First-principles data

Crystal, System, Theory, Remark, Desorption energy (E_des) of the etch product [eV]
"F-covered monoclinic HfO2(-111), 18.3 F atoms/nm²", "reaction Hf(Me2amd)2* + 2 F* → Hf vacancy + HfF2(Me2amd)2(g) (Me2amd = N,N'-dimethylacetamidinate) at a top Hf atom (originally bonded to 6 F; already out on the surface, 6.3 Å from its lattice site), for a reconstructed variant of the surface, lateral cell area 1.31 nm²", HSE06-D3(BJ)//r2SCAN+rVV10, "not checked against measurements; includes a rearrangement of the surface; the surface has many rebuilt forms, and lower ones may exist; the surface is metastable, as it has a lower form", 3.96
chlorine-terminated m-HfO2(-111) with a Cl surface density of 9.2 nm⁻², "reaction Hf(NH2)4* → Hf vacancy + Hf(NH2)4(g) at a top Hf atom (originally bonded to 4 O and 3 Cl), surface unit cell of 1.31 nm²", rev-vdW-DF2//r2SCAN+rVV10, not checked against measurements; includes the strain of a crowded layer; may include a rearrangement of the surface, 3.96